Simulation summary

compound & case & functional & remark & binding energy against the free atom (positive if bound) [eV] \\
\hline
single Pt adatom on hydroxylated α-Al2O3(0001), with 15.3 bridging OH per nm² & without surface reaction & HSE06+D3(BJ)//r2SCAN+rVV10 & the same calculation in r2SCAN+rVV10 missed its lab check & 1.79 \\
one Pt atom adsorbed on F-covered TiN(111) (1 ML F at the positions of the next N plane) & surface reaction allowed & PBEsol & the same calculation in r2SCAN+rVV10 missed its lab check; it reacts with the surface, and a lower structure may well be missing; the program warned about an electronic state; an idealized termination & 3.77 \\
single Rh adatom on a free monolayer of MoS2, with one top S in 16 missing & without surface reaction & r2SCAN+rVV10 & this method missed its lab check & 4.73 \\
iridium adatom on aluminum (111) & surface reaction allowed & PBEsol & the same calculation in r2SCAN+rVV10 missed its lab check; it reacts with the surface, and a lower structure may well be missing & 7.56 \\
single Cu adatom on Si(100)-(2×1):H (1 H per Si dimer atom) & without surface reaction & r2SCAN+rVV10 & this method missed its lab check; an atom lies within the surface & 2.24 \\
a single Ir adatom on bare β-Si3N4(0001) & unreacted with the surface & r2SCAN+rVV10 & this method missed its lab check; the surface is metastable, as it has a lower form & 6.01 \\
single Sb adatom on clean tetragonal W2N(001) (β-Mo2N structure) & without surface reaction & r2SCAN+rVV10 & this method missed its lab check; the slab's magnetism may be an artefact; the surface is metastable, as it has a lower form & 5.12 \\
single Ni atom adsorbed on clean GaN(10-10) & without surface reaction & r2SCAN+rVV10 & this method missed its lab check & 2.78 \\
one Ni adatom on H-terminated Ru(0001) with H in every fcc hollow & surface reaction allowed & r2SCAN+rVV10 & this method missed its lab check; it reacts with the surface, and a lower structure may well be missing & 3.28 \\
single Ir adatom on α-cristobalite SiO2(101) with 4.9 Cl per nm² & without surface reaction & r2SCAN+rVV10 & this method missed its lab check; rests on an intact structure that is metastable against reacting with the surface & 1.60 \\
tungsten adatom on silver (111) & without surface reaction & PBEsol & the same calculation in r2SCAN+rVV10 missed its lab check & 2.74 \\
single W atom adsorbed on clean GaAs(110) & surface reaction allowed & HSE06+D3(BJ)//r2SCAN+rVV10 & the same calculation in r2SCAN+rVV10 missed its lab check; it reacts with the surface, and a lower structure may well be missing; the program warned about an electronic state & 3.97 \\
a single Ni adatom on monolayer 1T-HfS2 & unreacted with the surface & PBEsol & the same calculation in r2SCAN+rVV10 missed its lab check & 5.25 \\
a single Co adatom on bare MgO(100) & unreacted with the surface & PBEsol & the same calculation in r2SCAN+rVV10 missed its lab check & 1.55 \\